Within LDA on r2SCAN+rVV10 geometries, a free-standing (100) film of 6 cation layers cut from polar orthorhombic (Pca21) ZrO2 (polar axis c, 1×2 cell, bare, doped with 2 Lu for Zr and 1 O vacancy per 51 Å² cell, dopants in the outermost cation layer) (remark: the same calculation in r2SCAN+rVV10 missed its lab check; the doped film is only metastable; the doped film is only metastable with the dopants in the middle; includes a rearrangement of a face with the dopants in the middle) is found to have an energy change on moving Lu from the film's middle to the site, negative if favorable of -0.354 eV per Lu.